DFT results

When the (010) surface of CuCdGaS3 (Cm) (5.7 Å film) is calculated with HSE12s, the calculated band gap is 2.46 eV.

When a (110)-oriented surface of cubic Tl2PdF6 (Fm-3m) (film thickness 12.1 Å) is calculated with DFT-r2SCAN, the calculated band gap is 2.03 eV.

We ran rMS-RPBEl on a (10-10)-oriented surface of hexagonal RuMgAs (P-62m) (film thickness 11.6 Å) and found that its calculated band gap is 0.00 eV.

We ran DFT-HSE06 on a (100)-oriented film of ordered Hg0.5Zn0.5S (roughly 10 angstroms thick, using the ordered phase's crystallographic axes, outermost sulfur atoms replaced by tellurium) and found that its calculated band gap is 2.20 eV.

We ran PBEsol+SOC on orthorhombic Al2AgCuCo (Cmcm) and found that its calculated band gap is 0.00 eV.

We ran DFT-HSE06 on the (11-20) surface of AcCuTeO6 (P312) (10.4 Å film) and found that its calculated band gap is 1.69 eV.

When a (100)-oriented surface of tetragonal Sn4PbS5 (I4) (film thickness 9.1 Å) is calculated with DFT-PBEsol (remark: doubtful: the cells may differ in a second way, such as a distortion that only some of them made, so their differences needn't come from the stated change), the calculated band gap is 0.65 eV.

We ran DFT-HSE06 on a (001)-oriented surface of orthorhombic Au3Yb (Pmmn) (film thickness 15.6 Å) and found that its calculated band gap is 0.00 eV.